Calculations on NbMoW2Ru4Co8 (#107) with PBEsol yield an E_form of -0.07 eV/atom.